Within r²SCAN, ordered TiGa0.5Al0.5 [P4/mmm] (slab: large) (remark: −2.41 eV on another face) is found to have an adsorption energy of Cl by r2SCAN of -1.83 eV.
indium molybdenum nitride (In18MoN20) [Pmn2_1] was studied in r²SCAN, where its formation energy equals -0.1 eV/atom.
O5 Te1 Y4 (01-11) [P-3m1] was studied in r²SCAN, where its surface energy equals 0.7 J/m2.
Within r2SCAN+rVV10, Al1 Ho1 O6 Te1 [P312] is found to have a volume of 12 Å³/atom.
molybdenum palladium carbide (Mo3Pd3C) [C2/m] was studied in revTPSS, where its density equals 10.81 g/cm³ and its states at Fermi level equals 0.65 per eV per atom.
intermetallic HfIr5Ga2 [I4/mmm] was studied in r²SCAN, where its density equals 18.20 g/cm³, its cohesive energy equals 6.59 eV/atom and its states at Fermi level equals 0.352 per eV per atom.
Cs1 H1 In2 K4 N1 Na1 S5 [P1] was studied in HSE06, where its computed band gap equals 3.1 eV.
Within HSE06, KBa2ReO6 [P21/c] is found to have a computed band gap of 3.5 eV.
Within r²SCAN, FeB-type zirconium monogermanide (001) is found to have a work function of 3.8 eV.
K1 S1 Se1 Ta1 [P6_3mc] was studied in r2SCAN+rVV10, where its volume equals 21 Å³/atom.
lithium calcium titanium oxide (Li2CaTiO4) [I-42m] was studied in r²SCAN, where its formation energy equals -2.9 eV/atom.
intermetallic Co2RhPt2 [I4/mmm] was studied in r²SCAN, where its computed band gap equals 0.0 eV.
K1 O7 Si2 Ta1 [P4bm] was studied in r²SCAN, where its computed band gap equals 4.7 eV.
Within r2SCAN+D4, lutetium hafnium selenide (Lu4Hf3Se12) [C2/m] is found to have a volume of 26 Å³/atom.
The (113) surface of Zr2Ru4PbSn [P4/mmm] was studied in r²SCAN, where its work function equals 3.9 eV.
Within GW (G0W0@HSE06), Ag3 As1 Mg2 O6 [P6_3/mcm] (start: HSE06) is found to have a computed band gap of 2.7 eV.